Q: What does r²SCAN give for a Zn atom (bonded to 5 O; 3.74 Å from the defect) at interstitial H (charge -1; as a hydroxyl; nearest metals Zn at 2.6 Å, In at 2.6 Å, In at 2.7 Å, Ga at 3.0 Å and In at 3.4 Å) in a-InGaZnO4 cooled at a rate of 270 × 10¹² K/s (remark: not checked against measurements; a learned potential made the glass; metals trap two of the electrons, and in HSE06 such forms are almost never as stable as charge +1; without the cell's charged background, about 0.2 eV higher per unit of positive charge; with the core hole its sign may differ)?
A: The initial-state chemical shift of the Zn 1s binding energy from its mean in the defect-free film is 0.01 eV and the initial-state chemical shift of the Zn 1s XPS binding energy from the same atom's defect-free value is 0.20 eV.